Computed values

[DFT (r2SCAN)] amorphous InGaZnO_x (In/Ga/Zn molar ratio 4/1/1), O atom (bonded to 3 In and 1 Zn at 2.07 to 2.34 Å), defect-free, melt-quenched sample 4 (remark: such values missed their lab check; a learned potential made the glass; the sign means little, as η is near 1): quadrupole coupling C_Q of ¹⁷O = 3.62 MHz, field-gradient asymmetry η = 0.90
[HSE06 on r2SCAN geometries] amorphous InGaZnO_x (In/Ga/Zn molar ratio 4/2/3), O atom (bonded to 2 In and 1 Ga; 3.39 Å from the defect) at an O vacancy (charge 0; the missing O was bonded to 1 In and 2 Ga; nearest metals Ga at 1.5 Å, In at 1.7 Å, Ga at 2.9 Å, In at 3.0 Å and Zn at 3.2 Å) (remark: such values missed their lab check; a learned potential made the glass): quadrupole coupling C_Q of ¹⁷O = 4.63 MHz
[HSE06 on r2SCAN geometries] amorphous In-Ga-Zn oxide (In:Ga:Zn = 2:1:3), O atom (bonded to 3 Zn at 1.93 Å), defect-free, quenched sample 2 (remark: such values missed their lab check; a learned potential made the glass): quadrupole coupling C_Q of ¹⁷O = -1.95 MHz
[HSE06 on r2SCAN geometries] amorphous InGaZnO_x (In/Ga/Zn molar ratio 3/1/1), O atom (bonded to 3 In; to 4 In without the defect; 3.21 Å from the defect) at an O vacancy holding two H (charge +2; as one H on metal and a hydroxyl; the missing O was bonded to 3 In and 1 Ga; nearest metals Ga at 1.7 Å, In at 2.3 Å, In at 2.6 Å, In at 2.9 Å and In at 3.3 Å) (remark: such values missed their lab check; a learned potential made the glass): quadrupole coupling C_Q of ¹⁷O = -5.85 MHz
[LAK on r2SCAN geometries] amorphous InGaZnO_x (In/Ga/Zn molar ratio 2/2/1), O atom (bonded to 2 In, 1 Ga and 1 Zn; 2.85 Å from the defect) at interstitial H (charge -1; as H on metal; nearest metals Ga at 1.8 Å, In at 2.0 Å, In at 2.7 Å, In at 3.0 Å and Ga at 3.0 Å) (remark: such values missed their lab check; a learned potential made the glass; usually not the lowest form at this charge): quadrupole coupling C_Q of ¹⁷O = 3.81 MHz
[HSE06 on r2SCAN geometries] amorphous InGaZnO_x (In/Ga/Zn molar ratio 2/3/1), O atom (bonded to 1 In, 1 Ga and 1 Zn; 2.84 Å from the defect) at interstitial H (charge -1; as H on metal; nearest metals Zn at 1.6 Å, Ga at 1.9 Å, Zn at 2.3 Å, Ga at 2.8 Å and Ga at 3.0 Å) (remark: such values missed their lab check; a learned potential made the glass; usually not the lowest form at this charge): quadrupole coupling C_Q of ¹⁷O = 4.30 MHz
[LAK on r2SCAN geometries] a-In-Ga-O (cation ratio In:Ga = 1:1), O atom (bonded to 3 Ga at 1.86 to 1.89 Å), defect-free, melt-quenched sample 4 (remark: such values missed their lab check; a learned potential made the glass): quadrupole coupling C_Q of ¹⁷O = 5.74 MHz
[r2SCAN with semicore states] reduced-density amorphous InGaZnO4 (ρ = 5.24 g cm⁻³), O atom (bonded to 2 In and 1 Ga at 1.81 to 2.18 Å), defect-free, melt-quenched sample 4 (remark: such values missed their lab check; a learned potential made the glass): quadrupole coupling C_Q of ¹⁷O = 3.79 MHz
[DFT (r2SCAN)] a-In-Ga-O (cation ratio In:Ga = 3:1), O atom (bonded to 4 In at 2.11 to 2.34 Å), defect-free, melt-quenched sample 4 (remark: such values missed their lab check; a learned potential made the glass): quadrupole coupling C_Q of ¹⁷O = 3.04 MHz, field-gradient asymmetry η = 0.48
[LAK on r2SCAN geometries] amorphous InGaZnO_x (In/Ga/Zn molar ratio 5/1/6), O atom (bonded to 2 In and 2 Zn; 3.10 Å from the defect) at an O vacancy holding one H (charge +1; as H on metal; the missing O was bonded to 3 In; nearest metals In at 2.1 Å, In at 2.3 Å, In at 2.6 Å, In at 2.9 Å and In at 3.3 Å) (remark: such values missed their lab check; a learned potential made the glass): quadrupole coupling C_Q of ¹⁷O = -1.17 MHz
[HSE06 on r2SCAN geometries] amorphous In-Ga oxide (In:Ga = 1:5), O atom (bonded to 3 Ga at 1.82 to 1.91 Å), defect-free, quenched sample 2 (remark: such values missed their lab check; a learned potential made the glass): quadrupole coupling C_Q of ¹⁷O = 6.79 MHz
[DFT (r2SCAN)] amorphous InGaZnO_x (In/Ga/Zn molar ratio 1/4/1), O atom (bonded to 1 Ga and 2 Zn at 1.82 to 2.02 Å), defect-free, melt-quenched sample 2 (remark: such values missed their lab check; a learned potential made the glass): quadrupole coupling C_Q of ¹⁷O = 4.38 MHz, field-gradient asymmetry η = 0.13
[LAK on r2SCAN geometries] amorphous In-Ga-Zn oxide (In:Ga:Zn = 10:1:1), O atom (bonded to 2 In and 1 Zn; 2.99 Å from the defect) at interstitial H (charge -1; as H on metal; nearest metals In at 1.8 Å, In at 1.9 Å, Ga at 3.1 Å, Ga at 3.3 Å and In at 3.3 Å) (remark: such values missed their lab check; a learned potential made the glass; usually not the lowest form at this charge; includes a lasting rearrangement of the glass): quadrupole coupling C_Q of ¹⁷O = 4.92 MHz
[LAK on r2SCAN geometries] In2O3 in the amorphous state, O atom (bonded to 4 In; 3.91 Å from the defect) at an O vacancy (charge 0; the missing O was bonded to 3 In; nearest metals In at 1.8 Å, In at 1.8 Å, In at 2.5 Å, In at 3.4 Å and In at 3.7 Å) (remark: such values missed their lab check; a learned potential made the glass): quadrupole coupling C_Q of ¹⁷O = -1.72 MHz
[HSE06 on r2SCAN geometries] amorphous InGaZnO_x (In/Ga/Zn molar ratio 1/3/6), O atom (bonded to 1 Ga and 2 Zn at 1.88 to 1.96 Å), defect-free, melt-quenched sample 3 (remark: such values missed their lab check; a learned potential made the glass): quadrupole coupling C_Q of ¹⁷O = 2.40 MHz
[HSE06 on r2SCAN geometries] amorphous In-Ga-Zn oxide (In:Ga:Zn = 1:2:1), O atom (bonded to 2 In and 2 Ga at 1.88 to 2.41 Å), defect-free, quenched sample 2 (remark: such values missed their lab check; a learned potential made the glass): quadrupole coupling C_Q of ¹⁷O = 3.53 MHz